amorphous InGaZnO$_4$ generated with a cooling rate of 3 K/ps, O atom (bonded to 3 In and 1 Ga; 3.86 Å from the defect) at an O vacancy holding one H (charge +1; as H on metal; the missing O was bonded to 2 In and 1 Ga; nearest metals Ga at 1.8 Å, In at 2.0 Å, In at 2.4 Å, Zn at 3.2 Å and Zn at 3.3 Å)
functional: LAK on r²SCAN geometries
remark: such values missed their lab check; a learned potential made the glass
C_Q (e²qQ/h) of ¹⁷O: -2.48 MHz